the reaction Rh(acac)(cod)* → Rh(CH3C(O)CHC(CH2)O)(cod)* + H* on Rh(111) precovered with 4.5 C2H5 per nm² (1.57 nm² cell, acac: acetylacetonate, cod: 1,5-cyclooctadiene) was studied in harmonic transition-state theory on RPBE//rev-vdW-DF2 (remark: may be too fast, as any rise to the separated fragments isn't counted; the reactant is unbound in this method, so this means little), where its log10 of the forward rate constant in s⁻¹ (200 °C) equals -5.2, its log10 of the forward rate constant in s⁻¹ (300 °C) equals -2.1 and its log10 of the forward rate constant in s⁻¹ (400 °C) equals 0.1.
the reaction Ru(Me-amd)2(CO)2* + O* → Ru(Me-amd)2(CO)* + CO2* on Ru(0001) (Me-amd: N,N'-dimethylacetamidinate) was studied in harmonic transition-state theory on RPBE//rev-vdW-DF2 (remark: the saddle is only one stage's, and another may be higher; a lower path, on which other bonds change too, may exist; the barrier may be far too high, as the path may not begin at the reactant's lowest pose; DFT didn't follow the whole path), where its log10 of the forward rate constant in s⁻¹ (200 °C, per site at unit coverages) equals -7.9, its log10 of the forward rate constant in s⁻¹ (300 °C, per site at unit coverages) equals -4.1, its log10 of the forward rate constant in s⁻¹ (400 °C, per site at unit coverages) equals -1.5 and its log10 of the backward rate constant in s⁻¹ (300 °C, per site at unit coverages) equals 7.0.
the reaction HCOOH* → HCO* + OH* on Ir(111) precovered with 1.9 acac per nm² (1.61 nm² cell, acac: acetylacetonate) was studied in harmonic transition-state theory on r2SCAN+rVV10//rev-vdW-DF2 (remark: the same calculation in rev-vdW-DF2 missed its lab check on clean surfaces' barriers), where its log10 of the forward rate constant in s⁻¹ (200 °C) equals 9.3, its log10 of the forward rate constant in s⁻¹ (300 °C) equals 9.7, its log10 of the forward rate constant in s⁻¹ (400 °C) equals 10.0 and its log10 of the backward rate constant in s⁻¹ (300 °C, per site at unit coverages) equals 8.5.
Within harmonic transition-state theory on r2SCAN+rVV10//rev-vdW-DF2, the reaction MoO2Br2* → MoO2Br* + Br* on Mo(110) precovered with 10.7 CO per nm² (1.12 nm² cell) (remark: the same calculation in rev-vdW-DF2 missed its lab check on clean surfaces' barriers; it may split as it lands; the saddle has no imaginary mode on a rigid slab; may be too fast, as any rise to the separated fragments isn't counted) is found to have a log10 of the forward rate constant in s⁻¹ (200 °C) of 3.1, a log10 of the forward rate constant in s⁻¹ (300 °C) of 4.6 and a log10 of the forward rate constant in s⁻¹ (400 °C) of 5.7.
Within harmonic transition-state theory on r2SCAN+rVV10//rev-vdW-DF2, the reaction Si2Cl6* → SiCl2SiCl3* + Cl* on Si-terminated CoSi2(111) precovered with 2.7 (EtCp) per nm² (1.49 nm² cell) (remark: the same calculation in rev-vdW-DF2 missed its lab check on clean surfaces' barriers; the barrier may be too high, as the path starts above the reactants' lowest state; the layer rearranges into a higher form than its reference, and a lower one may exist; the barrier may be too low, as DFT didn't follow the whole path; may be too fast, as any rise to the separated fragments isn't counted) is found to have a log10 of the forward rate constant in s⁻¹ (200 °C) of -8.8, a log10 of the forward rate constant in s⁻¹ (300 °C) of -4.9, a log10 of the forward rate constant in s⁻¹ (400 °C) of -2.2 and a log10 of the reaction probability per collision from the gas (300 °C, if the layer doesn't block it) of -18.3.
the surface reaction HF(ads) → F(ads) + H(ads) on Al-terminated Ni2Al3(10-11) was studied in harmonic transition-state theory on RPBE//rev-vdW-DF2, where its log10 of the forward rate constant in s⁻¹ (200 °C) equals 12.1, its log10 of the forward rate constant in s⁻¹ (300 °C) equals 12.1, its log10 of the forward rate constant in s⁻¹ (400 °C) equals 12.1, its log10 of the backward rate constant in s⁻¹ (300 °C, per site at unit coverages) equals -5.9 and its log10 of the reaction probability per collision from the gas (300 °C) equals -1.2.
Within harmonic transition-state theory on r2SCAN+rVV10//rev-vdW-DF2, the reaction AlH(dmap)* → Al(dmap)* + H* on Al/Cu-terminated η2-CuAl(001) (axes b < c < a) (dmap: 1-dimethylamino-2-propoxide) (remark: the same calculation in rev-vdW-DF2 missed its lab check on barriers) is found to have a log10 of the forward rate constant in s⁻¹ (200 °C) of 6.0, a log10 of the forward rate constant in s⁻¹ (300 °C) of 7.3, a log10 of the forward rate constant in s⁻¹ (400 °C) of 8.2 and a log10 of the backward rate constant in s⁻¹ (300 °C, per site at unit coverages) of 10.0.
Ru(CO)4* → Ru(CO)3* + CO* on Al/Ru-terminated RuAl(110) was studied in harmonic transition-state theory on rev-vdW-DF2 (remark: this method missed its lab check on barriers; a bond is so stretched that an adsorbate may be little more than its pieces; a ligand is bound by another atom than usual; the barrier may be far too high, as the path may not begin at the reactant's lowest pose; it probably has a faster way to split; the saddle is mainly another motion than the bond's breaking; further bonds break past the saddle), where its log10 of the forward rate constant in s⁻¹ (200 °C) equals 7.1, its log10 of the forward rate constant in s⁻¹ (300 °C) equals 8.5 and its log10 of the forward rate constant in s⁻¹ (400 °C) equals 9.4.